Calculated properties

compound  space group  theory  calculated blueshift of the absorption onset from the bandgap [eV]  direct absorption edge (α = 10 μm⁻¹) [eV]  direct absorption coefficient at 589 nm [per μm]  photovoltaic efficiency limit of a 0.5 μm film from direct optical transitions [%]
MgMn₂Na₃O₆  P1  r²SCAN+U shifted to the HSE06 gap  0.14  4.30  0.00  6.2
Ba₂Bi₂SSr₂  I4/mmm  r²SCAN shifted to the HSE06 gap + SOC  0.11  1.51  24  20.1
BiCu2O4  I41/a  r²SCAN shifted to the HSE06 gap  0.05  1.63  39  30.5
K₂PaSe₃  C2/m  r²SCAN+rVV10 shifted to the HSE06 gap  0.06  4.53  0.00  6.6